Calculated properties

1. ScNi2P2 (P-3m1, trigonal), Ni_{P}^0 center, relative to the pure elements, supercell of 30 atoms: PET-OMat-S (machine-learned potential) E_form 2.99 eV
2. IrIn3 (Cmcm, orthorhombic), (001) slab, film 8.7 angstroms in thickness: HSE electronic density of states near the Fermi level (within about 0.2 eV) 0.394 states/eV per atom